Simulation summary

a free-standing (110) slab of polar orthorhombic (Pca21) HfO2 with 8 cation layers (polar direction c, surface excess of 1 O per 36 Å² on each side, as peroxo species) was studied in r2SCAN+rVV10 (remark: not checked against measurements), where its energy change from the bare film (per O added as a peroxide, taking up O2, negative if favorable) equals -0.039 eV, its magnitude of the difference between its faces' vacuum levels equals 0.01 eV and its change in ionisation energy from the bare film (from the bulk band edge, mean of both faces) equals 1.19 eV. an isolated slab with 8 metal-atom layers built from bulk P42/nmc ZrO2 in the (112) orientation (indexed with a = 3.6 Å, b = 3.6 Å, c = 5.2 Å, coverage of 1 HF per 37 Å² on each surface) was studied in one-shot HSE06 on r2SCAN+rVV10 orbitals and geometries (remark: not checked against measurements; the bare film is only metastable; it may have no barrier to the lower form; only metastable), where its energy change from the bare film (per HF taken up, negative if favorable) equals -2.705 eV. Within r2SCAN on r2SCAN+rVV10 geometries, a free-standing (001) slab of polar orthorhombic (Pca21) Hf0.5Zr0.5O2 with 3 cation layers (c as the polar axis, Hf and Zr alternating plane by plane, 1 by 2 supercell of area 53 Å² with 1 O²⁻ shifted to its positive face from its negative face) (remark: not checked against measurements; the bare film is only metastable; it may have no barrier to the lower form; only metastable) is found to have an energy change from the bare film (per pair of charges put on the faces, negative if favorable) of -2.027 eV.